Calculated properties

CaGeN2 in P212121 | r2SCAN+U | formation enthalpy: -0.80 eV/atom
ZnGaAs3 in Pnn2 | r2SCAN | atomic volume: 23.2 A^3/atom
MnZn3 in P63/mmc, (11-20) surface | r2SCAN | electron work function: 4.40 eV
As2O2S in P21/c | r2SCAN+rVV10 | formation enthalpy: -0.87 eV/atom
(010)-oriented Li5Cu4V3S12 surface in P222 | r2SCAN | E_surf: 0.24 J m-2
Nd2BiTe4 in Imma, (112) surface | r2SCAN+rVV10 | E_surf: 0.49 J m-2
AgCl in P63/mmc | r2SCAN | high-frequency dielectric constant: 3.73 | lowest optical phonon frequency at Γ: 32 1/cm | top of the phonon spectrum at Γ with the LO–TO correction applied: 195 1/cm | average frequency ω_avg of the polar lattice vibrations: 93 1/cm [experimental value: AgCl (phase not stated): electronic permittivity = 4 (from n squared)]
Cu2TiO4 in I41/a | r2SCAN+U (remark: the magnetic order is undecided) | magnetic moment: 0.29 Bohr magnetons per atom